DFT results

rhombohedral ordered Mg$_{0.8}$Zn$_{0.2}$S (space group R3m), +1.5% strain applied along the [11$\bar{2}$0] axis by HSE06 → calculated direct band gap 3.833 eV, strain energy 0.934 meV/atom, uniaxial stress (+ tensile, − compressive) 0.935 GPa
ScAlPAs (space group I41md) by PET-MAD-S 1.6 (machine-learned potential) (remark: without LO-TO splitting) → highest optical phonon frequency at Γ 329 cm^-1
rhombohedral Sc$_{4}$Ir$_{3}$ (space group R$\bar{3}$m), +1% uniaxial deformation along [11$\bar{2}$0], cell otherwise fixed by r2SCAN+D3(BJ)-ATM → mean density of states in a window of roughly ±0.2 eV centred on E$_{F}$ 0.590 states/eV per atom
trigonal CsYCdCl$_{6}$ (space group P312), same cell size and shape as CsScCdCl$_{6}$ by r2SCAN0 → calculated E$_{gap}$ 6.86 eV
orthorhombic U$_{3}$O$_{8}$ (space group Cmmm) by HISS → net spin moment 0.18 μ_B/atom
C12H12Br2Cl2AuN2 (space group P-1, triclinic), +2.4% uniaxial deformation along [100], cell otherwise fixed by HSE06+D3(BJ) → mean density of states in a window of roughly ±0.4 eV centred on E$_{F}$ 0.091 states/eV per atom
trigonal Ga$_{4}$Al$_{2}$As$_{3}$P$_{3}$ (space group P3m1) by r2SCAN → bulk modulus K 81 GPa
CoPtNi3Al5 (space group I4/mmm) by OFR2 → mean density of states in a window of roughly ±0.4 eV centred on E$_{F}$ 0.451 states/eV per atom, degree of spin polarisation around E$_{F}$ -13.56 %, largest local spin magnetic moment μ$_{spin}$ 0.879 μB
triclinic ScPS$_{4}$ (space group P$\bar{1}$) by r2SCAN+D3(BJ) → reciprocal of the direction-averaged inverse hole effective mass 1.223 m₀
cubic TmCd$_{3}$ (space group Pm$\bar{3}$m) by r2SCAN → formation energy from the elements -0.23 eV per atom
rhombohedral Fe$_{3}$CoSi$_{4}$ (space group R3) by vdW-DF-cx (remark: doubtful: it includes the strain energy of another functional's geometry) → formation energy from the elements -0.58 eV per atom
monoclinic ordered Hf$_{0.5}$Ti$_{0.5}$S$_{1.25}$Se$_{0.75}$ (space group Pm) by HSE06+D3 → calculated direct band gap 0.687 eV
orthorhombic YGa (space group Cmcm), +1% strain applied along the [100] axis by r2SCAN → maximum first-shell bond length around gallium 2.599 Å, mean lateral strain ε$_{lat}$ -0.272 %
Ag4InGaAl2S8 (space group Amm2) by r2SCAN → volume per atom 21.9 Å³ per atom
Cs2O, sheet by WC → ionisation energy 1.86 eV
trigonal Co$_{3}$Pt$_{2}$Ni (space group P3m1) by PBEsol+SOC → net spin moment 1.08 μ_B/atom